Formula, Space group, Case, Method, Result
CdZn6Te7, R3m, -, MACE-MPA-0 (machine-learned potential), volume 31 A^3/atom
tetragonal RbF2, "I4/mmm, No. 139", under uniaxial strain of +2% in the [100] direction, LDA (VWN), N(E) within ~0.2 eV of EF 1.354 states/eV per atom; mean Fermi velocity ⟨vF⟩ 1.296 10⁵ m/s
LiSnF3, R3m, on the lattice of LiGeF3, DD-r²SCANH, theoretical band-gap energy 6.2 eV
trigonal Pt3Ag2Cu, "P-3m1, No. 164", under uniaxial strain of -1% in the [11-20] direction, DFT (PBEsol), minimum optical phonon frequency ω_min at the Γ point (imaginary modes negative) 33.74 1/cm